DFT results

At the r²SCAN level, a neutral Al vacancy (site 1 of 2) in Ba2RuAlO6 (R-3m) (40-atom cell, from the pure elements) (remark: not the ground state) shows a ΔE_f of 9.0 eV.
At the LDA+U level, a two-dimensional structure of ClCoF (P2₁/m) (2 monolayers) shows a highest spin moment of any atom of 2.521 Bohr magnetons.
According to HSE, Mo substituting for Fe in MnFe3Si4 (R3) (1 in 12) (remark: doubtful: it includes the strain energy of another functional's geometry) has a substitutional energy of -0.9 eV.
At the r²SCAN+rVV10 level, Zr substituting for Ti in L12 TiCo3 (Pm-3m) (1 in 8) (remark: doubtful) shows an electronic density of states near the Fermi level (within about 0.4 eV) of 0.749 states/eV per atom, a DOS spin polarization near E_F of -86.64 %, a total spin magnetic moment of the cell of 23.06 Bohr magnetons and a highest spin moment of any atom of 1.370 Bohr magnetons.
At the PET-OMat-S (machine-learned potential) level, a GaNi₂V(110) slab (P4/mmm) (thickness t = 5.6 Å) shows a surface energy per unit area of 1.9 J m-2.
At the MACE-MPA-0 (machine-learned potential) level, a neutral Ga-on-Ir antisite defect (Ga_Ir) in GaIr₂NiZn₂Zr₃ (Cm) (27-atom supercell, elemental reference states) shows a ΔE_f of 0.9 eV.
At the N12 level, an As dopant on a S site (As_S) in HgMgS₂ (I4̄2d) (1 of 16 replaced) (remark: doubtful) shows a total spin magnetic moment of the cell of 0.113 Bohr magnetons and a highest spin moment of any atom of 0.029 Bohr magnetons.
At the MS2 level, a neutral Si vacancy (site 3 of 3) in Si3CSn2 (Cm) (36-atom cell, from the pure elements) (remark: doubtful: it includes the strain energy of another functional's geometry) shows a ΔE_f of 3.2 eV.
At the r²SCAN level, TaNbMo2 (Pmmm) shows an electronic density of states near the Fermi level (within about 0.4 eV) of 0.701 states/eV per atom.
At the r²SCAN+rVV10 level, CoP₂Ru (P2₁/m) shows an electronic density of states near the Fermi level (within about 0.2 eV) of 0.298 states/eV per atom.
According to GGA-PBEsol, AsBiCoO₅ (P1̄) has a highest spin moment of any atom of 2.507 Bohr magnetons.
According to r²SCAN, BaGeIr (P4/nmm) has a ΔH_f of -0.7 eV per atom.
According to r²SCAN, a Bi₂MgZr₆(101̄0) slab (P6̄2m) (thickness t = 6.7 Å) has an electronic density of states near the Fermi level (within about 0.2 eV) of 1.313 states/eV per atom.
According to r²SCAN+rVV10, a neutral Cu-on-Ga antisite in Cu9ZnGa2 (P4/mmm) (48-atom cell) has an electronic density of states near the Fermi level (within about 0.4 eV) of 0.282 states/eV per atom.
At the vdW-DF3-opt2 level, a sheet of AuHS (Aem2) (1 layer) shows an E_vac − E_CBM of 3.2 eV.
At the r²SCAN level, the (110) surface of TaMo2 (P4/mmm) (6.7 Å film) shows an avg. NN distance r_NN of 2.705 Å, a film thickness measured between the outermost atomic centers of 4.513 Å and a shortest interatomic contact of 2.638 Å.
According to optPBE-vdW, In substituting for Si in MgCu2SiS2Se2 (Fmm2) (1 in 4) has a calculated largest energy gap near the Fermi level of 1.124 eV and a calculated electronic gap between occupied and empty levels of 0.000 eV.
According to HSE, a neutral Ba-site vacancy (V_Ba) (site 1 of 2) in Ba₃MoO₉Ti₂ (P3̄m1) (30-atom supercell, elemental reference states) (remark: doubtful: it includes the strain energy of another functional's geometry) has a ΔE_f of 4.4 eV.
At the HSE level, a Fe dopant on a Ni site (Fe_Ni) in NiRhScZn (F4̄3m) (1 of 8 replaced) shows a substitutional energy of 1.9 eV.
At the MACE-MPA-0 (machine-learned potential) level, a Se dopant on a P site (Se_P) (site 1 of 2) in As₃In₆P₂Sb (P1) (1 of 4 replaced) shows a substitutional energy of -0.3 eV.
At the r²SCAN level, a Fe dopant on a Mg site (Fe_Mg) in geikielite (magnesium metatitanate) (R3̄) (1 of 8 replaced) (remark: doubtful: the run may have ended in a false, metastable or unconverged electronic or spin state) shows a substitutional energy of 3.8 eV.
According to rev-vdW-DF2, a neutral Sb-on-As antisite defect (Sb_As) (next to 3 Ga and 1 In) in As₃Ga₃InSb (Pm) (32-atom supercell, elemental reference states) (remark: doubtful: it includes the strain energy of another functional's geometry) has a ΔE_f of 0.5 eV.
According to MS-PBEl, Ca substituting for Li in ferroelectric LiNbO3 (R3c) (1 in 8) (remark: doubtful: it includes the strain energy of another functional's geometry) has a substitutional energy of -0.3 eV.
At the optB88-vdW level, a Ga dopant on an In site (Ga_In) (next to 2 In, 6 La and 4 Rh) in In₃La₂Rh₂ (C2/m) (with 16.7% gallium) shows an electronic density of states near the Fermi level (within about 0.4 eV) of 0.672 states/eV per atom.
At the HSE level, SrPdP (P63/mmc) (remark: doubtful: it includes the strain energy of another functional's geometry) shows a ΔH_f of -1.1 eV per atom.
At the MACE-MPA-0 (machine-learned potential) level, an In dopant on a Sn site (In_Sn) (site 2 of 3) in S₆Se₂Sn₃V (P2/m) (1 of 6 replaced) (remark: doubtful: it includes the strain energy of another functional's geometry) shows a substitutional energy of 0.3 eV.
According to DD-RSH-CAM, a neutral O-site vacancy (V_O) (site 2 of 4) in Mg₂O₃Zn (Cmmm) (48-atom supercell) has a calculated largest energy gap near the Fermi level of 4.404 eV and a calculated electronic gap between occupied and empty levels of 4.404 eV.
According to sX-LDA, a slab cut parallel to the (100) plane of Cd₃S₅Zn₂ (~8 Å thick ({110} of the parent cubic lattice), outermost S replaced by Te) has a calculated lowest direct bandgap of 1.643 eV.
At the r²SCAN level, a P dopant on an As site (P_As) in AsNi₅Si (P4/mmm) (1 of 4 replaced) shows a substitutional energy of -0.9 eV.
At the vdW-DF-cx level, a slab cut parallel to the (100) plane of CdCl₂F₂Rb₂ (thickness ≈ 9 Å, indices referred to the ordered cell, Cu substituted for the outermost Cd) shows a highest spin moment of any atom of 0.117 Bohr magnetons.
According to r²SCAN+D4, a S dopant on a Se site (S_Se) in BeSe₄Zn₃ (P4̄3m) (1 of 16 replaced) has a substitutional energy of -0.4 eV.
At the DFT-LDA level, a neutral Ti vacancy (site 3 of 3) in MgTi5 (P-6m2) (24-atom cell, Ti-rich) (remark: doubtful: it includes the strain energy of another functional's geometry) shows a ΔE_f of 2.1 eV.